r2SCAN gives ordered Si0.875Ge0.125 (R3) a ΔE_mix vs. R-3 Ge and R-3 Si of 5.370 meV per atom. LAK gives ordered Si0.125Ge0.875 (R3) (remark: doubtful: it includes the strain energy of another functional's geometry) a ΔE_mix vs. R-3 Ge and R-3 Si of 16.70 meV per atom.